Simulation summary

Within r2SCAN meta-GGA, H at the coincidence interface of Cu(111) with N-terminated wurtzite AlN(000-1) (substituting on the most compressed Cu site, one solute atom per 0.72 nm², matched at 13:9 surface cells, rotated by 13.9°, AlN strained by -2.2% and -2.2%) (remark: not checked against measurements; an idealized interface, with no sites tried inside the AlN; the cell's two interfaces act on each other across the thin layer; the solute relaxes over 1 Å off that site) is found to have an E_seg relative to an interstitial site in bulk Cu (negative if bound) of 0.72 eV.